Formula  Case  Method  Mean In-Cl bond length [Å]  Mean In-O bond length [Å]  Mean In-N bond length [Å]  Shortest intermolecular Cl-H contact [Å]  Shortest intermolecular C-H contact [Å]  Shortest intermolecular O-H contact [Å]
solid In(C13H20N2O2)Cl (C13H20N2O2 has SMILES CC([O-])=CC(C)=NCCCN=C(C)C=C(C)[O-])  molecular crystal, space group P-1, 4 formula units per primitive cell  rev-vdW-DF2  2.427  2.142  2.192  2.47  2.66  2.41